Calculated properties

G0W0@r2SCAN, with the vacuum from r2SCAN predicts that cubic samarium erbium oxide Sm3ErO6(111) surface (No. 206) (remark: 4f levels left out) has an IP (G0W0, most stable surface) of 7.23 eV and an electron affinity χ of the lowest-energy surface from G_0W_0 of 1.60 eV.

r²SCAN predicts that orthorhombic lead indium oxide PbIn2O5(110) surface (No. 63) has a surface energy σ of 0.74 J/m2.

r2SCAN+rVV10 gives NbS5 (Cmcm) a computed band gap Eg of 0.00 eV.

the study of adsorption in HSE06+D4 (starting from r2SCAN's structures) gives orthorhombic lutetium zirconium oxide Lu2ZrO5(110) surface (No. 63) a F adsorption energy (HSE06+D4) of 1.157 eV.

HSEsol gives tetragonal thallium zinc tin chloride Tl24Zn7SnCl40 (No. 119) a total magnetic moment per atom of 0.00 μB per atom.

the study of a defect (r2SCAN, along one configuration coordinate) gives a substitutional Mn impurity at the Si site in monoclinic ZnCu2SiTe3S (No. 8) a defect emission linewidth (FWHM) at T = 300 K of 0.13 eV.

r2SCAN+rVV10 predicts that cubic Ba-Sr-Ag compound Ba2Sr6Ag (No. 225) has an E_f of -0.05 eV per atom.

HSE predicts that orthorhombic lanthanum zinc oxide La2ZnO4 (No. 64) has an E_f of -2.87 eV per atom.

r2SCAN+rVV10 predicts that orthorhombic VSCl(012) surface (No. 59) has a surface energy σ of 0.23 J/m2.

r²SCAN predicts that orthorhombic palladium silver antimonide Pd6Ag5Sb (No. 71) has a cell volume per atom of 16.4 Å³ per atom.

r²SCAN predicts that CoSn3Ge8Te12 (P1) has an E_f of -0.04 eV per atom.

r2SCAN+rVV10 gives SiAs (P63/mmc) a lowest antisite pair formation energy of 1.53 eV.